Computed values

Formula & Space group & Case & Method & Remark & Result \\
\hline
tungsten (W) & Pm$\bar{3}$n, no. 223 & vacancy-mediated Rh diffusion, W-site substitutional–vacancy pair, vacancy also on the W site & r2SCAN & - & Bader charge on Rh in the most stable configuration -1.10 e; Rh magnetic moment in the lowest-energy configuration 0 μ_B; relaxation volume in the lowest-energy state -9.2 Å^3; shortest Rh–W interatomic distance in the most stable configuration 2.77 Å \\
polar orthorhombic (Pca21) Hf$_{0.5}$Zr$_{0.5}$O$_{2}$ with Ca on 3.12% of the cation sites and Ta on 6.25% of the cation sites & - & unstressed, a single quasi-random Zr$_{15}$Hf$_{14}$Ta$_{2}$CaO$_{64}$ supercell, uniform P reversal in which polar and spacer layers trade places & r2SCAN & not checked against measurements; another path to the same state is lower & ferroelectric switching energy barrier 65.4 meV per formula unit \\
surface-hydroxylated α-Al$_{2}$O$_{3}$(0001) with bridge-bonded OH at an areal density of 15.3 nm⁻² & - & band of the bend of CH bonded to two C (mixed with the bend of CH bonded to two C and Hf; the 7th highest in wavenumber of 7 such; one mode per cell) at the reacting site after the step O-H* + Hf(MeCp)2Me(OMe) → O-Hf(MeCp)2(OMe)* + CH4, simulation cell of 1.4 nm² & PBEsol & such values missed their lab check in r2SCAN+rVV10; the product may have lower forms & harmonic vibrational frequency 737 cm⁻¹ \\
alpha-quartz SiO2 & P3221 & Ga on Si's site next to interstitial H, in its lowest form at each charge & DD-r2SCAN & the supercell may bias an open shell's anisotropy; not checked against measurements & lowest principal elastic dipole moment at charge +1 and E$_{F}$ = E$_{v}$ (positive sign: defect expands the lattice) -1.9 eV; median eigenvalue of P$_{ij}$ for q = +1 and E$_{F}$ = E$_{v}$ (positive = lattice expansion) 2.8 eV; highest elastic dipole principal value for the defect with charge +1, Fermi level at the top of the valence band (expansion positive) 4.5 eV \\
scandium nitride (ScN) & Fm$\bar{3}$m, no. 225 & under [110] uniaxial tensile stress & r2SCAN & past the first instability in r2SCAN & transverse strain ε_[001] under an applied tensile strain of 37.5% -7.6 % \\
hydroxylated (010) face of beta-Ga$_{2}$O$_{3}$ bearing 5.8 terminal and 5.8 bridging OH groups per square nanometer & - & F atom (bonded to Mo, and to Ga of the surface; one of 3 alike) of intact adsorbed MoF6, coverage 0.73 × 10¹⁴ cm⁻² & r2SCAN ΔSCF on r2SCAN+rVV10 geometries & not checked against measurements; at best metastable, as a reacted form is lower; a bond of the surface opens & F 1s binding energy shift relative to F bonded to Mo in gas-phase MoF$_{6}$ -2.61 eV; initial-state contribution to the F 1s core-level shift relative to F bonded to Mo in gas-phase MoF$_{6}$ -1.37 eV; final-state component ΔE$_{final}$ of the F 1s shift from F bonded to Mo in MoF$_{6}$ gas -1.24 eV \\
InN (P63mc) with Si on 6.25% of the In sites (2.0×10²¹ cm⁻³) & - & periodic array of neutral dopants, at the undoped r2SCAN lattice, no spin-orbit coupling & r2SCAN & the same calculation in HSE06 missed its lab check & Burstein–Moss shift ΔE$_{BM}$ (undoped host, rigid bands, same electron concentration) 2.332 eV; m*$_{e}$,opt of the undoped host in the RBA at matched carrier density 0.576 m₀; unscreened ħω_p (undoped host, rigid bands, same electron concentration) 2.19 eV \\
tantalum phosphide (TaP) & I4$_{1}$md, no. 109 & freestanding 0.57-nm-thick (001)-oriented thin film, thickness: 4 atomic layers, termination: asymmetric (Ta on top), adsorbate: O (ordered, top side only), coverage: 9 atoms/nm² & PBEsol on rescaled r2SCAN geometries & this method missed its lab check on elements' work functions & work function Φ averaged over both faces 5.33 eV \\
CHCHCHCHC adsorbed on Si/Ti-terminated C54-TiSi2(131) (axes a < b < c) & - & - & rev-vdW-DF2 & this method missed its lab check & E$_{f}$ (vs. CH$_{4}$(g), H$_{2}$(g)) 4.67 eV \\
interstitial O near the Al$_{2}$O$_{3}$/Al$_{0.25}$Ga$_{0.75}$N(0001) interface & - & 0.9 Å into the amorphous Al2O3 from interface 1, the Ga face, (0001), of Al0.25Ga0.75N against Al2O3, bonded to 3 Al at charge +1, bonded to 3 Al at charge -2 & HSE06 & one site in one model; this method missed its lab check & a$_{iso}$ (17O, atom with the most spin, q = -1) -34.4 MHz \\
reaction Ni(iPr-amd)2* → Ni(CH3CH(CH3)NC(CH3)NC(CH3)CH3)(iPr-amd)* + H* on Al/Ni-terminated NiAl(110) precovered with 0.6 iPr-amd per nm² & - & 1.64 nm² cell, iPr-amd: N,N'-diisopropylacetamidinate & rev-vdW-DF2 & - & modulus of the imaginary harmonic frequency of the transition structure on a rigid slab 964 cm⁻¹; net Bader charge of the adsorbate at the transition state -1.44 e \\
B1 MgO with 2 of its Mg atoms replaced by Ga and 1 Mg site left vacant, in 16 formula units & - & minimum-energy arrangement found, unstressed, SG I4/mmm, axes of the pseudocubic cell labeled a ≤ b ≤ c, single domain, T = 0 K, fixed strain & LDA & the same calculation in r2SCAN+rVV10 missed its lab check; r2SCAN+rVV10 misses the rise in permittivity seen in real (Be,Mg)O films & average total (electronic + ionic) dielectric constant 11.3; static relative permittivity along the a axis 9.95; zero-frequency dielectric constant for E ∥ b 9.95; static relative permittivity along the c axis 13.9 \\
SiO$_{2}$/Si(001) interface & - & Si atom (bonded to 1 S at 2.05 Å and 3 Si at 2.30 to 2.41 Å; bonded to the added S; 0.7 Å into the Si from the interface) at a Si dangling bond (backed by three Si, a model of the Pb1 centre) with added S (charge -1; at the interface) in a stack & r2SCAN ΔSCF on HSE06 geometries & atoms' shifts narrowly missed their lab check; one small model of the interface; the frozen core made Si's shifts 12% too large in test molecules & Si 2p core-level shift (CLS) referenced to the same atom in the defect-free cell -0.66 eV \\
the reaction Co(CO)4* → Co(CO)3* + CO* on Co/Si-terminated CoSi(100) precovered with 5.1 CH3 per nm² & - & 1.17 nm² cell & harmonic transition-state theory on r2SCAN+rVV10//rev-vdW-DF2 & the same calculation in rev-vdW-DF2 missed its lab check on clean surfaces' barriers; a pose with a barely broken bond is lower; an adsorbed state may be short-lived; it may split as it lands; the barrier may be too low, as DFT didn't follow the whole path; no saddle was found on the path; the slab's lower magnetic state isn't used; may be too fast, as any rise to the separated fragments isn't counted & log10(k$_{f}$/s⁻¹) at 200 °C 13.0; log10(k$_{f}$/s⁻¹) at 300 °C 13.1; log10(k$_{f}$/s⁻¹) at 400 °C 13.1 \\
protonolysis reaction SiHCl$_{2}$CH$_{3}$(g) + HCl(g) → SiHCl$_{3}$(g) + CH$_{4}$(g) & - & - & PW6B95-D3(BJ)//ωB97X-D3(BJ) & the same calculation in ωB97M-V missed its lab check on activation energies & enthalpic barrier at 298 K from infinitely separated reactants along the singlet reaction path 175.2 kJ mol⁻¹ \\
hexagonal lanthanum oxide & - & N atom occupying an O lattice site (N$_\text{O}$), total spin moment of 1 μB in the +6 charge state and 0 μB in the +5 charge state, with a metastable structure in the +5 charge state & r2SCAN & it has rearranged away from the named sites; one charge is never the lowest (negative U); an unsure charge correction; one charge would lose its carrier to a band; one vibration describes it poorly; the host also self-traps holes; from an extrapolated curve; such barriers missed their lab check, and real ones can be far lower & hole capture barrier from Marcus theory (initial charge state +5) 0.90 eV \\
c-BN:Ge (F-43m) with Ge_N on 1.56% of N sites, 1.3×10²¹ cm⁻³ & - & periodic doping, neutral charge state, lattice vectors held at pristine r2SCAN values, 3m symmetry at the dopant, SOC off & r2SCAN & not checked against measurements; another form is close in energy, and other methods may prefer it & dopant scattering strength for holes 0.30 eV from the band edge at scattering vector 0.75 Å⁻¹, as rms matrix element times cell volume 15 eV Å³ \\
amorphous In2O3 & - & In atom (bonded to 6 O at 2.12 to 2.31 Å), defect-free, quenched sample 7 & HSE06 on r2SCAN geometries & such values missed their lab check, which had only other elements; a learned potential made the glass & C_Q(¹¹⁵In) 132 MHz \\
bare θ-TaN(0001), ending in Ta & - & surface Ta atom (bonded to H and 3 N, and to O of the adsorbate; level with the adsorbate-free surface's top heavy atom; one of 2 alike) beside reacted MeOH (split into CH3O (on Ta) and H (on Ta)), coverage 1.12 × 10¹⁴ cm⁻² & r2SCAN+rVV10 & the surface is metastable, as it has a lower form; other products may be lower & bond distance R(Ta–H) 2.07 Å; Ta-N bond length (min) 2.23 Å; largest bond length d(Ta–N) 2.25 Å; substrate–adsorbate bond distance d(Ta–O) 2.26 Å \\
zirconium silicate (ZrSiO$_{4}$) & I4$_{1}$/amd, no. 141 & oxygen divacancy (V$_\text{O}$–V$_\text{O}$), charge -3, spin 1/2, about C1 symmetry, nucleus: Si with 3 O at 1.70 to 1.73 Å, 2.75 Å from the atom with the most spin & HSE06 & the isotropic part lacks core polarization & isotropic part of the ²⁹Si hyperfine tensor 61.0 MHz; A$_{dip}$(²⁹Si) (A∥ = A$_{iso}$ + 2A_dip) -6.49 MHz \\
amorphous indium gallium zinc oxide with an atomic ratio of In:Ga:Zn = 1:4:1 & - & O atom (bonded to 1 In, 1 Ga and 2 Zn at 1.91 to 2.11 Å), defect-free quenched configuration #7 & r2SCAN & such values missed their lab check; a learned potential made the glass & C_Q(¹⁷O) -1.95 MHz; EFG asymmetry parameter η 0.65 \\
HfZrO4 & Pc & Al on Zr's site next to C on O's site, polar orthorhombic phase, Hf and Zr in alternate (001) planes, charge 0, spin 1/2, on the O site with 1 Hf and 2 Zr at a mean 2.11 Å, about C1 symmetry, nucleus: Zr with 7 O at 2.11 to 2.29 Å, 3.09 Å from the atom with the most spin & DD-PBE0 on HSE06 geometries & the isotropic part is numerically unsure by about 3 MHz; the isotropic part lacks core polarization & ⁹¹Zr Fermi contact term A$_{iso}$ -11.9 MHz \\
wurtzite-type GaN(0001) capacitor with N-terminated VN(111) electrodes at zero bias & - & 8-cation-layer monodomain film, abrupt interfaces, NaCl-type VN strained to match & RPBE on r2SCAN+rVV10 geometries & the same calculation in HSE06 missed its lab check; an electrode reconstructed; sensitive to spin; in GaN, electron barriers came out too high and hole barriers too low & electron Schottky barrier height with polarization pointing away from the interface 0.70 eV; electron Schottky barrier height with polarization pointing toward the interface 0.95 eV; hole Schottky barrier height with polarization pointing away from the interface 1.33 eV; hole Schottky barrier height with polarization pointing toward the interface 1.07 eV \\
4H-silicon carbide & - & K atom occupying a C lattice site (K$_\text{C}$), 4H polytype, hexagonal carbon site, q = +1, 2 unpaired spins, without phonon-carrier scattering, defect density 1e20 cm⁻³ & r2SCAN + T-matrix and Boltzmann transport & this method missed its lab check on dopants that give free carriers; the defect's scattering is probably a little low; leaves out scattering by the defect's spin or reorientation & mean phonon-defect scattering rate τ⁻¹ at 2 THz from the force-constant perturbation V$_{K}$ alone 0.42 ns⁻¹; mean phonon-defect scattering rate τ⁻¹ at 3 THz from the force-constant perturbation V$_{K}$ alone 2.8 ns⁻¹; mean phonon-defect scattering rate τ⁻¹ at 4 THz from the force-constant perturbation V$_{K}$ alone 14 ns⁻¹; mean phonon-defect scattering rate τ⁻¹ at 6 THz from the force-constant perturbation V$_{K}$ alone 330 ns⁻¹; mean phonon-defect scattering rate τ⁻¹ at 8 THz from the force-constant perturbation V$_{K}$ alone 120 ns⁻¹; mean phonon-defect scattering rate τ⁻¹ at 12 THz from the force-constant perturbation V$_{K}$ alone 150 ns⁻¹ \\
adsorbate-free GaP(001)-2×4 with mixed dimers & - & reaction PH2C(CH3)3(g) → PHC(CH3)3* + H* (dissociative adsorption; PHC(CH3)3 goes to the Ga atom and H to the P atom) at the two atoms of one dimer (bare Ga and bare P), simulation cell of area 2.36 nm² & HSE06-D3(BJ)//r2SCAN+rVV10 & its k-points omit Γ, so the gap may be too wide & calculated energy gap of the unreacted thin slab including surface states 1.94 eV; ε$_{HOMO}$ of the starting slab relative to the vacuum level -5.05 eV; pre-reaction slab LUMO (vs. vacuum) -3.12 eV; calculated gap between the highest occupied and lowest unoccupied levels of the thin slab at the transition state (surface states included) 1.91 eV; calculated thin-slab band gap including surface states with the products adsorbed 1.92 eV \\
cubic diamond (carbon) & - & Al–N complex (Al$_\text{C}$–N$_\text{C}$), charge -2, Cs symmetry, local vibrational mode: the only one & PBEsol at r2SCAN's lattice & - & harmonic frequency calculated in the 96-atom host supercell with one k-point 1520 cm⁻¹ \\
monolayer of Ga$_{2}$S$_{2}$Se adopting the α-In$_{2}$Se$_{3}$ structure, layer sequence Se–Ga–S–Ga–S from top to bottom & - & polar phase with the 4-coordinated metal on the bottom, coherent switching, fixed cell & r2SCAN+rVV10 & not checked against measurements & energy barrier to reverse the polar form 82.91 meV per 5-atom cell; ΔE$_{sw}$ back from the reversed form 53.39 meV per 5-atom cell \\
rutile tin dioxide & P4$_{2}$/mnm, no. 136 & Cu atom occupying a Sn lattice site (Cu$_\text{Sn}$), q = -1, spin state 2S = 2 & HSE06 & - & d_Cu–O (2 nearest O) 2.02 Å; force constant k of the Cu–O stretch (2 nearest O atoms) 2.5 eV/Å²; distance from Cu to each of its 3rd to 6th closest O neighbors 2.02 Å; spring constant for stretching between copper and the 3rd to 6th closest oxygen atoms 2.8 eV/Å² \\
the reaction CH3OH* → CH3O* + H* on Al/Cu-terminated θ-CuAl2(101) & - & - & optB88-vdW//rev-vdW-DF2 & the same calculation in rev-vdW-DF2 missed its lab check & reaction barrier measured from the adsorbed reactant 0.40 eV; E$_{TS}$ relative to the gas-phase reactant -0.34 eV \\
titanium nitride (TiN) & Fm$\bar{3}$m, no. 225 & [11$\bar{2}$]-oriented open step on the titanium-terminated (111) face, monolayer-high unreconstructed step from the (7 11 9) vicinal surface, terrace width 13.4 Å, most stable edge termination in PBEsol for μ midway between the elemental limits, lowest-coordinated edge atom Ti (CN 3), N excess of 1 per step period over bulk plus terraces & LDA on rescaled PBEsol geometries & the same calculation in r2SCAN+rVV10 missed its lab check; the unreconstructed terrace may be unstable against steps & step-edge formation energy per repeat (Δμ at the centre of the window between the elemental limits) -1009 meV; step energy per unit length at chemical potentials midway between the pure-element limits -197.0 meV/Å; ledge energy per edge period in equilibrium with a pure titanium reservoir 1169 meV; ledge energy per edge period in equilibrium with a pure nitrogen reservoir -3187 meV \\
pristine GaAs(001) c(4×4)β & - & reaction CCl4(g) → CCl3* + Cl* (dissociative adsorption) at the two atoms of one dimer (bare As and bare As), central dimer of the block, 1.28 nm² surface cell & RPBE//r2SCAN+rVV10 & not checked against measurements & energy of adsorption before reaction, with negative values for bound states 0.23 eV; reaction energy with the separated reactants as the zero of energy, to the product 0.89 eV \\
cubic Dy$_{2}$O$_{3}$ & - & Ru on the Dy site, on the 8a site with 6 O neighbours at a mean 2.28 Å, in the growth that favours it most, with chemical potentials relative to the elements of 0 eV for Ru and -6.49 eV for Dy & r2SCAN with HSE06 band edges & the defect may not keep this charge in a larger cell; an unsure finite-size correction; the guest's 4f shell is frozen; not checked against measurements & formation energy in the +5 charge state with the Fermi level at the valence band maximum -3.42 eV \\